formula & space group & system & functional & remark & equilibrium activation energy of diffusion by C vacancies, from its most stable site (Hf-rich) [eV] & equilibrium activation energy of diffusion by C vacancies, from its most stable site (C-rich) [eV] \\
\hline
HfC & Fm-3m & Cd solute, chemical-potential range limited by precipitation of the pure elements or by vacancies forming spontaneously, without other compounds as competing phases & RPBE on r²SCAN geometries & the same calculation in r2SCAN missed its lab check & 3.42 & 5.37 \\